Task: estimate the r2SCAN result for Rb2SnTe4 in Pnma.
Answer: bulk modulus K 14 GPa

Q: What does PBEsol give for the tin antimonide SnSb₂ in P-3m1?
A: The bulk modulus K is 60 GPa.

Q: What does PBEsol give for Li16Cu32GaGe3Si12 in Im-3m?
A: The bulk modulus K is 116 GPa.

Task: estimate the r2SCAN result for CuAl₂Si₂As₅ in C2.
Answer: bulk modulus K 80 GPa

Q: What does r2SCAN give for BiSbTe2Se in R3m?
A: The bulk modulus K is 21 GPa.

Q: What does PBEsol give for Ti2CdC in P63/mmc?
A: The bulk modulus K is 127 GPa.

Task: estimate the r2SCAN+rVV10 result for Be₂PH in P2₁/m.
Answer: bulk modulus K 61 GPa

Task: estimate the r2SCAN result for Ag2FeSnS4 in I-4.
Answer: bulk modulus K 60 GPa

Task: estimate the r2SCAN+D4 result for the mercury vanadium oxide HgV₂O₆ in Pbca.
Answer: bulk modulus K 106 GPa

Q: What does r2SCAN give for NdCdPO in P4/nmm?
A: The bulk modulus K is 76 GPa.

Task: estimate the r2SCAN+U result for CoRh2O4 in P21/m.
Answer: bulk modulus K 192 GPa

Task: estimate the r2SCAN result for Cu5Te4 in P4mm.
Answer: bulk modulus K 33 GPa